Calculated properties

Within CHGNet 0.3.0 (machine-learned potential), alpha-Ge$_3$N$_4$ (+1.5% (11$\bar{2}$0) biaxial strain) is found to have a volume of 13 Å³ per atom.